{"formula": "Zr2NbC2", "sg": "C2/m", "xc": "linear response in r²SCAN", "electron-phonon coupling constant": 0.42}
{"formula": "hexagonal LaHg2", "sg": "#191", "xc": "linear response in PBEsol", "electron-phonon coupling constant": 0.73}
{"formula": "tetragonal SrRuB", "sg": "#129", "xc": "linear response in r²SCAN", "electron-phonon coupling constant": 0.34}
{"formula": "PdAl2", "sg": "Fm-3m", "xc": "linear response in r²SCAN", "electron-phonon coupling constant": 0.42}
{"formula": "hexagonal Ho3N2Se", "sg": "#194", "xc": "linear response in PBEsol", "electron-phonon coupling constant": 0.23}
{"formula": "Sr2CaGe2N2", "sg": "P21/m", "xc": "linear response in r²SCAN", "electron-phonon coupling constant": 0.18}
{"formula": "Nb3B4", "sg": "Immm", "xc": "linear response in r²SCAN", "electron-phonon coupling constant": 0.35}
{"formula": "orthorhombic Li2BaMg10", "sg": "#69", "xc": "linear response in r²SCAN", "electron-phonon coupling constant": 0.39}
{"formula": "Nb2CS MAX phase", "xc": "linear response in PBEsol", "electron-phonon coupling constant": 0.64}
{"formula": "Sc2HfS4", "sg": "Cmmm", "xc": "linear response in PBEsol", "electron-phonon coupling constant": 0.52}
{"formula": "AlB2-type ScB2", "sg": "#191", "xc": "linear response in r²SCAN", "electron-phonon coupling constant": 0.32}
{"formula": "YZr2N3", "sg": "P-3m1", "case": "spin-orbit: if heavy", "xc": "linear response in r²SCAN", "electron-phonon coupling constant": 0.62}